GaTeS3 (P21/c) by r²SCAN+rVV10 => compression modulus 22 GPa
PuCaO2I (P21/m) by r²SCAN => compression modulus 43 GPa
AgTe2O6 (P-31m) by r²SCAN => compression modulus 77 GPa
IrYAs (P-62m) by r²SCAN => compression modulus 154 GPa
MnBa2Se2F2 (P-4m2) by r²SCAN => compression modulus 50 GPa
Zn2AgCa5 (I4/mcm) by r²SCAN => compression modulus 30 GPa
HfO2 (Pbcn) by r²SCAN => compression modulus 191 GPa [experimental value: HfO2 (PbCl2 type, Pnma): bulk modulus = 340 GPa]
InGeTaS5 (P-1) by r²SCAN => compression modulus 18 GPa
Sr2Pd4SbAs3 (P-4m2) by r²SCAN => compression modulus 92 GPa
ZnMoV2 (P4/mmm) by r²SCAN => compression modulus 161 GPa
PtPd3Ca2 (R-3m) by r²SCAN => compression modulus 115 GPa
Mn5Ga6 (C2/m) by r²SCAN => compression modulus 82 GPa
Ag2SnTe3 (Fdd2) by r²SCAN+rVV10 => compression modulus 42 GPa
AsS2 (P21) by r²SCAN+rVV10 => compression modulus 18 GPa
Pt3PrB (P4mm) by r²SCAN => compression modulus 183 GPa
MoNd2O6 (I41/acd) by r²SCAN => compression modulus 114 GPa
GaZr6Te2 (P-62m) by r²SCAN => compression modulus 117 GPa
HoTlSe2 (R-3m) by r²SCAN+rVV10 => compression modulus 47 GPa
MnBa4Sb3O12 (Im-3m) by r²SCAN+U => compression modulus 138 GPa
Y2Pd2Cu (Immm) by r²SCAN => compression modulus 101 GPa
Fe4CrTa5 (P4/mmm) by r²SCAN => compression modulus 214 GPa
SnZnSbP (Cc) by r²SCAN+rVV10 => compression modulus 61 GPa
Ta7Ir (Pm-3) by r²SCAN => compression modulus 229 GPa
C10H8N2O7P2Sn3 (P-1) by r²SCAN+rVV10 => compression modulus 18 GPa